| Compound | Symmetry | System | Functional | Remark | Result |
|---|---|---|---|---|---|
| α-gallium nitride | - | Mn_Ga–As_N center, charge -1, spin 5/2, about C3v symmetry, nucleus: Ga with 4 N at 1.90 to 1.96 Å, 3.23 Å from the atom with the most spin, mean of 6 alike | r2SCAN on HSE06 geometries | the isotropic part lacks core polarization; in a test radical the isotropic part was over 25% off the all-electron value | gallium-69 contact hyperfine constant 15.4 MHz; ⁶⁹Ga anisotropic hyperfine parameter b (A∥ = a + 2b) 0.66 MHz |
| OH-terminated anatase TiO2(001) (4.7 terminal OH nm⁻²) | - | O atom (in CH3O3S; bonded to S, and to Ti of the surface; one of 2 alike) of the adsorbed product of the step OH* + MeSO3H → O3SMe* + H2O, coverage 0.78 per nm² | r2SCAN ΔSCF on r2SCAN+rVV10 geometries | its lab check passed, but had no case like this; the real surface's full reconstruction is left out; the product may have lower forms | O 1s BE (vs. E_vac of the adsorbate-free surface, one-point calibration to experiment) 537.84 eV; oxygen 1s core-electron binding energy shift (ΔCEBE) from the same level in the substrate 2.19 eV; initial-state contribution to the O 1s core-level shift relative to the substrate peak 0.72 eV; core-hole screening contribution to the O 1s BE shift relative to the substrate signal 1.47 eV |
| Sr_Hf defect in a Mo(110)/monoclinic HfO2(010)/Mo(110) capacitor (O excess of 5.6 nm⁻²) | - | 2.9 Å from the electrode's outer plane at interface 1, at a site bonded to 7 O, 9.4×10¹³ per cm² | DFT-HSE06 | one site in one model; a hybrid's energy for a metal is a doubtful reference; not checked against measurements | formation energy at the electrode's Fermi level, against fcc Sr and hcp Hf 1.84 eV |
| elementary step AlH3(N(CH3)3)(ads) → AlH2(N(CH3)3)(ads) + H(ads) on Mo(110) bearing an I precoverage of 5.3 nm⁻² | - | 1.12 nm² cell | harmonic transition-state theory on r2SCAN+rVV10//rev-vdW-DF2 | the same calculation in rev-vdW-DF2 missed its lab check on clean surfaces' barriers; may be too fast, as any rise to the separated fragments isn't counted | common logarithm of the reaction probability per surface collision from the gas phase at 300 °C, layer blocking not included 0.0 |
| reaction AlH(CH3)2* → AlH(CH3)* + CH3* on Al-terminated RuAl(100) precovered with 2.5 (EtCp) per nm² | - | 1.61 nm² cell | r2SCAN+rVV10//rev-vdW-DF2 | this method puts whole depositions too far uphill; the layer rearranges into a higher form than its reference, and a lower one may exist; the search may have missed a lower arrangement of the layer | ΔE of reaction with adsorbates at infinite separation 0.61 eV |
| gaseous BCl(OiPr) | - | name: chloro(isopropoxo)boron | binary-encounter-Bethe (BEB) theory on Hartree-Fock orbitals with an ωB97M-V threshold | this method missed its lab check | maximum total electron ionization cross section σ_max 13.7 Å² |
| monoclinic zirconia | P2_1/c, No. 14 | vanadium atom occupying a zirconium lattice site, net spin 2 μB at charge -1 and 3 μB at charge -2 | DFT-HSE06 | such energies were too low in their lab check | Franck-Condon photoionization energy for electron release from charge -2 1.86 eV |
| tetragonal (P42/nmc) HfO2 with La on 12.5% of the cation sites and compensating vacancies on 3.12% of the O sites | - | clamped to the polar phase's (001) plane at +2% biaxial strain, in its own lowest orientation, one quasi-random Hf28La4O62 cell | DFT (LDA) | the same calculation in r2SCAN+rVV10 missed its lab check; the tetragonal cell is distorted, and is tetragonal only on average | ⟨ε^S⟩, static relative permittivity 27.4; static κ normal to the film at fixed strain, in-plane fourfold axis 30.3; smallest eigenvalue of the static ε_r tensor at zero strain change 22.8; middle eigenvalue of the static dielectric tensor at fixed strain 28.2; highest principal component of the static clamped-strain permittivity 31.1 |
| diamond cubic silicon | Fd-3m, No. 227 | Sn_Si–N_Si center, net spin 0 μB at charge +1 and 1 μB at charge 0 | DFT-HSE06 | such barriers missed their lab check, and real ones can be far lower | classical h⁺ capture barrier (CCD curve crossing, q_initial = 0) 0.13 eV |
| GaAlAs2:Si (P-4m2, 12.5% of Ga sites, [Si] = 1.4×10²¹ cm⁻³) | - | ordered alloy, periodic array of neutral dopants, at the undoped r2SCAN lattice, no spin-orbit coupling | DFT-r2SCAN | not checked against measurements | ΔE_V on doping (host-core aligned) -0.095 eV; Bloch character retained by the valence band edge 97 %; Si character at the top of the valence band 0.7 %; ΔE_CBM (doped minus undoped, host cores aligned) -0.192 eV; retained spectral weight at the conduction band minimum (CBM) 96 %; Si character at the bottom of the conduction band 7.6 % |
| bare Ir(111) surface | - | band of the symmetric Mo-O stretch of O bonded to Ir and Mo (one mode per cell) at the reacting site before the step MoO2Cl* → MoO2* + Cl* (earlier: MoO2Cl2 dissociates at its bond to Cl), 1.0 nm² cell | DFT-PBEsol | not checked against measurements | infrared intensity per cell for polarization perpendicular to the surface 0.7 km/mol |
| As-dimer-terminated GaAs(100)-(2×2) with one H per dimer | - | etch step *AsH + HI(g) → I (on 2 Ga) + *AsH-H (HI splitting its H-I bond), 1.28 nm² cell | ωB97M-V//r2SCAN+rVV10 | not checked against measurements | E(TS) − E(adsorbed state) 0.83 eV; E_TS relative to the separated reactants 0.52 eV; E_a,rev 1.51 eV; overall activation energy, taken as the largest climb from any state to a later one 0.83 eV |
| reaction AlH(Me-amd)* → AlH* + Me-amd* on Al/Cu-terminated η2-CuAl(001) (axes b < c < a) | - | Me-amd: N,N'-dimethylacetamidinate | r2SCAN+rVV10//rev-vdW-DF2 | this method puts whole depositions too far uphill | ΔE of reaction with adsorbates at infinite separation 0.19 eV |
| substitutional Sn at a lattice site 5.2 Å below the ferromagnetic Ni(100) surface | - | - | rev-vdW-DF2 | this method missed its lab check on pure metals | defect formation energy of substitutional Sn at Ni site, referenced to solid α-Sn and ferromagnetic elemental Ni -0.13 eV |
| cubic Rh | Fm$\bar{3}$m, #225 | interstitial O paired with Cl substituting for Rh, 108-site supercell, pair distance 2.30 Å, no shared host neighbors, O coordinated to 3 Rh | DFT-r2SCAN | not checked against measurements; the interaction reaches far, so further shells and periodic images may matter | binding energy (positive for attraction) 0.983 eV |
| amorphous In-Ga-Zn oxide (In:Ga:Zn = 2:3:1) | - | O atom (neighbours Ga at 1.85 Å (which has 4 O), Zn at 2.04 Å (5 O), In at 2.10 Å (5 O)), defect-free, quenched sample 2, rearranged to a lower form, 1 eV broadening, energy scale calibrated to ZnO's measured peak | r2SCAN with a full core hole | not checked against measurements; a learned potential made the glass | cross section at the 1st of 3 maxima in the O K-edge NEXAFS spectrum 0.86 Mb; cross section at the 2nd of 3 maxima in the O K-edge NEXAFS 0.74 Mb; σ_peak (O K-edge XAS, peak 3 of 3) 0.41 Mb |
| monoclinic HfO2 | P21/c | Lu on Hf's site next to Lu on Hf's site, net spin 1 μB at charge -1 and 0 μB at charge -2, in a metastable form at charge -1 | HISS | one charge is never the lowest (negative U); the pair isn't bound at some charges; this method missed its lab check | trap level E_t − E_v (-1/-2) 1.22 eV; trap depth E_c − E_t (-1/-2) 5.36 eV |
| non-crystalline In–Ga–Zn oxide with [In]:[Ga]:[Zn] = 2:1:3 | - | O atom (neighbours Zn at 1.88 Å (which has 4 O), Zn at 1.91 Å (4 O), Zn at 1.93 Å (4 O); 2.98 Å from the defect) at an O vacancy (charge 0; the missing O was bonded to 2 In, 1 Ga and 1 Zn; nearest metals In at 2.3 Å, In at 2.4 Å, Zn at 2.5 Å, Ga at 3.0 Å and Zn at 3.2 Å), 1 eV broadening, energy scale calibrated to ZnO's measured peak | r2SCAN with a full core hole | not checked against measurements; a learned potential made the glass | cross section at the 1st of 2 maxima in the O K-edge NEXAFS spectrum 1.26 Mb; cross section at the 2nd of 2 maxima in the O K-edge NEXAFS 0.49 Mb |
| amorphous GaZnO_x (Ga/Zn = 5/1) | - | Ga atom (bonded to 5 O; 3.39 Å from the defect) at an O vacancy with two H 2.7 and 4.2 Å away (charge +2; as one H on metal and a hydroxyl; the missing O was bonded to 3 Ga; the metals nearest to the vacant site are Ga at 2.0 Å, Ga at 2.1 Å, Ga at 2.4 Å, Ga at 2.8 Å and Ga at 3.4 Å) | HSE06 on r2SCAN geometries | such values missed their lab check; a learned potential made the glass | nuclear quadrupole coupling constant C_Q of ⁷¹Ga -14.2 MHz |
| niobium carbide | Fm-3m, No. 225 | vacancy-assisted zinc migration, on Nb's site, paired with a vacancy of Nb | PBEsol on r2SCAN geometries | the same calculation in r2SCAN missed its lab check; the ideal crystal is unstable in this method | activation energy of diffusion at a fixed vacancy concentration 4.49 eV |
| rutile germanium dioxide | - | Cr_Ge, charge +1, spin 1/2, about D2h symmetry, nucleus: Ge with 6 O at 1.86 to 1.92 Å, 3.44 Å from the atom with the most spin, mean of 4 alike | DFT-HSE06 | - | ⁷³Ge NQCC (eQV_zz/h) 16.2 MHz; asymmetry parameter of the electric-field-gradient (EFG) tensor 0.30; ∫(ρ↑ − ρ↓) dV over the atom's Voronoi cell 0.001 electrons; integrated s spin density inside the atomic PAW sphere 0.001 electrons; l = 1 component of the spin population in the atom's PAW sphere 0.001 electrons |
| polar orthorhombic (Pca21) ZrO2 with Er on 6.25% of the cation sites and compensating vacancies on 1.56% of the O sites | - | (001) film at +2% biaxial strain, one quasi-random Zr30Er2O63 cell, uniform polarization reversal through the tetragonal structure | r2SCAN+rVV10 | the tetragonal structure is no minimum here, so the path may pass by others | average displacement of the anions with respect to the cations 0.490 Å; effective charge of an anion over its travel -1.88 e |
| alpha-alumina | R-3c, No. 167 | Be_Al, net spin 2 μB at charge +1 and 1 μB at charge 0 | DFT-r2SCAN | from an extrapolated curve; such barriers missed their lab check, and real ones can be far lower | classical h⁺ capture barrier (CCD curve crossing, q_initial = 0) 0.10 eV; activation barrier for capture of a hole at charge 0, Marcus model 0.10 eV |
| α-quartz SiO2(0001) with 9.7 geminal silanols per nm² | - | surface O atom (bonded to H, and to S of the adsorbate; accepting an H bond from O, donating an H bond to O; 0.7 Å above the adsorbate-free surface's top heavy atom) beside reacted atomic S (turned into HOS (with OH from the slab, on Si)), coverage 0.70 per nm² | r2SCAN ΔSCF on r2SCAN+rVV10 geometries | its lab check passed, but had no case like this; other products may be lower | O 1s BE (vs. E_vac of the adsorbate-free surface, one-point calibration to experiment) 538.61 eV; oxygen 1s core-electron binding energy shift (ΔCEBE) from the same level in the substrate 0.60 eV; initial-state contribution to the O 1s core-level shift relative to the substrate peak 0.71 eV; core-hole screening contribution to the O 1s BE shift relative to the substrate signal -0.11 eV |
| CoSi | P213 | B20 structure, in tension along [110], other stresses relaxed | DFT-r2SCAN | - | minimum eigenvalue of the acoustic tensor at 12.5% tensile strain 22.5 GPa |
| 3C-silicon carbide | F-43m, No. 216 | silicon-vacancy-assisted migration of silicon-site phosphorus, path: the lowest for long-range travel, charge 0 | DFT-HSE06 | not checked against measurements | migration barrier 5.12 eV |
| vacancy-compensated Zr-doped Al0.75Sc0.25N in the layered hexagonal phase, kept flat, with 6.25% Zr and 2.08% vacancies per cation site | - | clamped to the wurtzite phase's (0001) plane at -2% biaxial strain, one quasi-random Al32Sc12Zr3N48 cell | r2SCAN+rVV10 | not checked against measurements | total energy relative to the wurtzite-structure film 321.4 meV per formula unit |
| O vacancy near the interface of SiO2-on-Si(001) (structure model 3) | - | 5.6 Å into the amorphous SiO2 from interface 1 | HISS | one site in one model; a metastable level in HSE06; includes a wider rearrangement of the stack; the same calculation in HSE06 missed its lab check | +2/+1 trap level above the silicon valence band edge 1.35 eV |
| polar orthorhombic (Pca21) ZrO2 with Nd on 6.25% of the cation sites and compensating vacancies on 1.56% of the O sites | - | (111) film at 0% biaxial strain, one quasi-random Zr30Nd2O63 cell, uniform polarization reversal through the tetragonal structure | DFT-r2SCAN | not checked against measurements | ferroelectric switching barrier 39.9 meV per formula unit; energy of the switched state referenced to the as-built state, dopants staying on the same sites 29.3 meV per formula unit; P_s = ΔP/2 along the c axis 45.0 μC/cm2 |
| reaction Cu(P(CH3)3)(acac)* → Cu(CH3C(O)CHC(CH2)O)(P(CH3)3)* + H* on Al-terminated θ-CuAl2(001) precovered with 1.6 acac per nm² | - | 1.83 nm² cell, acac: acetylacetonate | r2SCAN+rVV10//rev-vdW-DF2 | the same calculation in rev-vdW-DF2 missed its lab check on clean surfaces' barriers; the surface itself rearranges; an adsorbed state may be short-lived; it may split as it lands | forward activation barrier from the adsorbed reactant 1.71 eV |
| TaCl dissociation (TaCl* → Ta* + Cl*) on Al3Ta(110), Al terminated, at an Al precoverage of 17.2 per nm² | - | 1.4 nm² cell | optB88-vdW//rev-vdW-DF2 | the same calculation in rev-vdW-DF2 missed its lab check on clean surfaces' barriers; the surface itself rearranges; a lower path, on which other bonds change too, may exist | forward activation barrier from the adsorbed reactant 1.46 eV |
| clean W(110) surface after addition of 1.2 H/nm² | - | recoil ejection of WH from the surface, kick along the outward normal to the group WH as a whole with ligands that it shared with its neighbours, which has 10 W-W and 2 H-W bonds to the surface and whose W lies 1.10 Å below the highest atom, 0.85 nm² cell at 0 K | r2SCAN molecular dynamics | this method missed its lab check on differences between elements' cohesive energies | threshold recoil energy (at which the W leaves as W) 10.5 eV |